Simulation summary

crystal  system  functional  remark  result
H/Si(110)  reaction SnCl2(g) + H* → SnHCl2* (insertion in a surface bond) at a surface Si atom, calculated in a cell of 1.25 square nanometers  transition-state theory on HSE06-D3(BJ)//r²SCAN+rVV10 with a CCSD(T) cluster correction  not checked against measurements  lg(k/s⁻¹) for passage over the barrier from the adsorbed state at 800 °C 4.4; lg(k/s⁻¹) for passage over the barrier from the adsorbed state at 1000 °C 5.7
α-cristobalite SiO2(101) with 4.9 single silanols per nm²  etch step (*CH2)(*O)2SiF + HF(g) + H2O(g) → (*O)2SiF2 + *CH3 + H2O(g) (HF breaking the Si-C back bond, with H2O as the proton's relay; CH2 in place of one of the site's O neighbours), 1.63 nm² cell  transition-state theory on HSE06-D3(BJ)//r²SCAN+rVV10  r2SCAN+rVV10 missed its lab check on barriers  lg(k/s⁻¹) at 25 °C, reactant already adsorbed -26.7; lg(k/s⁻¹) at 250 °C, reactant already adsorbed -10.3; lg(k/s⁻¹) at 600 °C, reactant already adsorbed -1.5